Computed values

Formula; Space group; System; Method; Result; expt.
rhombohedral CrMoO3 (chromium molybdenum oxide); R3c, #161; -; r2SCAN; E_form -2.05 eV atom⁻¹; -
monoclinic CaMn2N3 (calcium manganese nitride); P2/c, #13; -; r2SCAN; bulk modulus 128 GPa; -
Mn5Ge3C; P63/mcm; -; r2SCAN; V/N 12.4 Å^3/atom; -
Nb2Se5; Pm; -; r²SCAN+rVV10; "density 6.15 g/cc; energy relative to competing phases 13 meV atom⁻¹; cohesive energy per atom 4.74 eV atom⁻¹; total DOS at the Fermi energy 0.23 per eV per atom"; -
orthorhombic Sr-Rh-Cu compound Sr2RhCu2(001) slab; Immm, #71; -; r2SCAN; surface energy 0.51 J m⁻²; -
hexagonal MoAgAsS(10-10) slab; P6_3mc, #186; -; r²SCAN+rVV10; WF 4.64 eV; -
orthorhombic Cu2MgSnS4 (copper magnesium tin sulfide); Pmn2_1, #31; -; HSE06; calculated E_gap 1.56 eV; Cu2MgSnS4 (I-42m): band gap 1.6 eV
Zr4Mo3Mn5; P-6m2; double counting: fixed, kelvin: 600; PBEsol+DMFT at 600 K with a fixed double counting, paramagnetic; "DMFT-calculated electronic gap of the paramagnet 0.0 eV; long-lived local magnetic moment (DMFT) 2.00 μ_B; DMFT local moment μ_loc (instantaneous) 2.83 μ_B"; -